With r²SCAN, we obtain for an O atom (bonded to 1 Ga and 2 Zn; 3.91 Å from the defect) at interstitial H (charge +1; as a hydroxyl; nearest metals In at 2.5 Å, Zn at 2.6 Å, Zn at 2.8 Å, Ga at 2.9 Å and Zn at 3.2 Å) in a-InGaZnO4 (low density, 5.53 g/cc) (remark: such values missed their lab check; a learned potential made the glass) a quadrupole coupling C_Q of ¹⁷O of 4.68 MHz and a field-gradient asymmetry η of 0.46.